1. amorphous ternary oxide containing gallium and zinc in a mole ratio of 1 to 1, Ga atom (bonded to 4 O at 1.81 to 1.88 Å), pristine, quenched model 3: HSE06 on r²SCAN geometries (remark: such values missed their lab check; a learned potential made the glass) NQCC C_Q for Ga-71 -7.0 MHz
2. hydroxylated (001) surface of monoclinic ZrO₂ with 7.5 bridging OH groups per nm², Hf atom (in C6H18HfN3; bonded to 3 N, and to 3 O of the surface) of the adsorbed product of the step O-H* + Hf(NMe2)4 → O-Hf(NMe2)3* + HNMe2, coverage = 0.93/nm2: r²SCAN on r²SCAN+rVV10 geometries (remark: the product may have lower forms) Bader effective charge of hafnium in the ground state 2.50 e, net Bader charge of the core-ionized hafnium atom, core-hole charge included 2.56 e, adsorbate Bader electron gain in the core-hole state (overstates charge transfer) 0.31
3. c-In₂O₃, hydrogen–zinc complex (Hᵢ–Zn_In), In site with 6 O ligands, mean bond length 2.19 Å, net spin moment 1 μB when the charge is +1 and 0 μB when it is 0, metastable geometry at charge +1: HISS (remark: the host itself traps this carrier about as well; this method missed its lab check) (1+/0) CTL above the VBM 0.78 eV, (1+/0) CTL below the CBM 2.76 eV
4. wurtzite ZnO in P63mc, interstitial N, charge +1, 2 unpaired electrons, no free-carrier scattering, 1e20 defects/cm³, 300 K, relaxation-time approximation: PBEsol (partly with r²SCAN force constants) + T-matrix and Boltzmann transport (remark: the same calculation in r2SCAN missed its lab check on dopants that give free carriers; the defect's scattering is probably a little low; leaves out scattering by the defect's spin or reorientation; from a small supercell, whose images affect the defect strongly) phonon frequency at 50% thermal conductivity accumulation 1.8 THz, phonon mean free path (MFP) at which cumulative κ reaches 50% of the total 150 nm